{"compound": "WCrN2", "space_group": "Pmm2, orthorhombic", "system": "+3% shear strain between [010] and [001]", "method": "GGA-PBE", "remark": "doubtful", "average DOS within approximately ±0.2 eV of the Fermi level [states/eV per atom]": 0.649, "Fermi-surface average of vF [10⁵ m/s]": 3.229, "strain energy [meV/atom]": 5.959, "shear stress component [GPa]": 6.825}
{"compound": "Pd2IrCo2Si5", "space_group": "P4mm, tetragonal", "system": "at 3 GPa", "method": "GGA-PBEsol", "average DOS within approximately ±0.2 eV of the Fermi level [states/eV per atom]": 0.565}
{"compound": "WNi", "space_group": "R-3m, rhombohedral", "system": "on the lattice of NiFe", "method": "MS2", "average DOS within approximately ±0.2 eV of the Fermi level [states/eV per atom]": 0.824, "Fermi-surface average of vF [10⁵ m/s]": 5.536, "maximum site-projected spin moment [Bohr magnetons]": 0.000}
{"compound": "GeTi2C2Sn", "space_group": "P3m1, trigonal", "method": "GGA-PBEsol", "average DOS within approximately ±0.2 eV of the Fermi level [states/eV per atom]": 0.459}
{"compound": "TaNbC2", "space_group": "P-6m2", "system": "+3% shear strain between [11-20] and [1-100]", "method": "GGA-PBEsol", "average DOS within approximately ±0.2 eV of the Fermi level [states/eV per atom]": 0.806, "Fermi-surface average of vF [10⁵ m/s]": 3.420, "strain energy [meV/atom]": 5.090, "shear stress component [GPa]": 4.839}
{"compound": "InAg4", "space_group": "P-6m2, hexagonal", "system": "+3.6% biaxial strain in the (0001) plane", "method": "PBE+D3", "average DOS within approximately ±0.2 eV of the Fermi level [states/eV per atom]": 0.260}
{"compound": "AlGaTe3", "space_group": "Imma, orthorhombic", "method": "GGA-PBE", "average DOS within approximately ±0.2 eV of the Fermi level [states/eV per atom]": 0.291}
{"compound": "Pd3Ru2PtSi3", "space_group": "Amm2", "system": "+1% biaxial strain in the (001) plane", "method": "LAK", "average DOS within approximately ±0.2 eV of the Fermi level [states/eV per atom]": 0.490}
{"compound": "In2SbAlN4", "space_group": "I-4, tetragonal", "system": "on the lattice of In2GaAlN4", "method": "PW91", "average DOS within approximately ±0.2 eV of the Fermi level [states/eV per atom]": 0.135}
{"compound": "RuHfSi4", "space_group": "Amm2, orthorhombic", "system": "at 4 GPa", "method": "BLYP", "remark": "doubtful", "average DOS within approximately ±0.2 eV of the Fermi level [states/eV per atom]": 0.125}
{"compound": "ReMoSe4", "space_group": "P-6m2, hexagonal", "method": "GGA-PBE", "average DOS within approximately ±0.2 eV of the Fermi level [states/eV per atom]": 0.614}
{"compound": "CdO", "space_group": "P4/nmm, tetragonal", "system": "on the lattice of SnO", "method": "DFT-LDA", "average DOS within approximately ±0.2 eV of the Fermi level [states/eV per atom]": 0.628}